formula & space group & case & functional & remark & result \\
\hline
CoMg & Pm-3m & - & LDA & - & density of electronic states g(E) within roughly 0.2 eV on either side of the Fermi level 1.513 states/eV per atom; mean Fermi velocity ⟨v$_{F}$⟩ 2.586 10⁵ m/s; spin polarization P close to the Fermi level -70.51 %; maximum spin magnetic moment on a single atom 0.588 μB \\
Zn$_{4}$CuPd & C2/m & - & HSE06 & - & density of electronic states g(E) within roughly 0.2 eV on either side of the Fermi level 0.225 states/eV per atom \\
Co$_{2}$CaSi$_{2}$ & I4/mmm & biaxially strained by +2.4% in the (001) plane, cell otherwise fixed & LDA & - & density of electronic states g(E) within roughly 0.2 eV on either side of the Fermi level 0.577 states/eV per atom; E(ε) − E(0) 16.57 meV atom⁻¹; average in-plane normal stress (+ tensile, − compressive) 7.091 GPa \\
SnMo$_{5}$ & Cmmm & - & r2SCAN & - & density of electronic states g(E) within roughly 0.2 eV on either side of the Fermi level 0.850 states/eV per atom; intraband plasma frequency ω$_{p}$ (isotropic average) 4.677 eV; ρ × λ (directional average) 9.324 10⁻¹⁶ Ω m² \\
Ag$_{3}$AsSe$_{4}$ & P-43m & (111) biaxial strain, ε = -0.8% & r2SCAN+D3(BJ) & doubtful & density of electronic states g(E) within roughly 0.2 eV on either side of the Fermi level 0.356 states/eV per atom \\
Ga$_{2}$Sb & P6$_{3}$/mmc & under uniaxial strain of +2.4% in the [0001] direction & PBEsol & - & density of electronic states g(E) within roughly 0.2 eV on either side of the Fermi level 0.394 states/eV per atom; uniaxial stress σ (positive in tension) 1.650 GPa \\
Al$_{3}$InN$_{2}$As$_{2}$ & P3m1 & P = 10 GPa & HSE06 & - & density of electronic states g(E) within roughly 0.2 eV on either side of the Fermi level 0.040 states/eV per atom \\
ZnPtSr$_{2}$ & R3m & - & HSE06 & - & density of electronic states g(E) within roughly 0.2 eV on either side of the Fermi level 0.539 states/eV per atom; mean Fermi velocity ⟨v$_{F}$⟩ 4.879 10⁵ m/s \\
WTi$_{2}$B$_{2}$ & P4/mbm & - & revTPSS & - & density of electronic states g(E) within roughly 0.2 eV on either side of the Fermi level 0.450 states/eV per atom \\
MgZrRuCu & P4mm & - & PBEsol & doubtful & density of electronic states g(E) within roughly 0.2 eV on either side of the Fermi level 0.706 states/eV per atom; mean Fermi velocity ⟨v$_{F}$⟩ 3.106 10⁵ m/s \\
Sc$_{3}$AsS$_{2}$ & Immm & - & HSE06 & - & density of electronic states g(E) within roughly 0.2 eV on either side of the Fermi level 0.363 states/eV per atom; Hill-averaged shear modulus G$_{H}$ 65.41 GPa; isotropic Young's modulus in the Voigt–Reuss–Hill (VRH) scheme 161.6 GPa; Poisson's ratio (Voigt–Reuss–Hill average) 0.235; longitudinal acoustic velocity (polycrystalline average) 6.780 km/s; speed of sound (shear waves, polycrystal) 3.990 km/s \\
NiAg2Zn3 & P4/mmm & - & BEEF-vdW & - & density of electronic states g(E) within roughly 0.2 eV on either side of the Fermi level 0.387 states/eV per atom \\
Rh2In2Sn & P-3m1 & +3% biaxial strain in the (0001) plane & HSE06 & - & density of electronic states g(E) within roughly 0.2 eV on either side of the Fermi level 0.374 states/eV per atom; E(ε) − E(0) 25.58 meV atom⁻¹; average in-plane normal stress (+ tensile, − compressive) 6.885 GPa \\
GaNiAu$_{2}$ & P4/mmm & lattice parameters set to Ir$_{2}$NiGa values & PBEsol & - & density of electronic states g(E) within roughly 0.2 eV on either side of the Fermi level 0.363 states/eV per atom; mean Fermi velocity ⟨v$_{F}$⟩ 5.845 10⁵ m/s; maximum spin magnetic moment on a single atom 0.000 μB \\
CuIrSc$_{2}$ & Fm-3m & - & HSE06 & - & density of electronic states g(E) within roughly 0.2 eV on either side of the Fermi level 0.428 states/eV per atom; mean Fermi velocity ⟨v$_{F}$⟩ 5.946 10⁵ m/s \\
ZrPd2Zn3 & P4mm & on the lattice of TiPd2Zn3 & HSE06 & - & density of electronic states g(E) within roughly 0.2 eV on either side of the Fermi level 0.448 states/eV per atom \\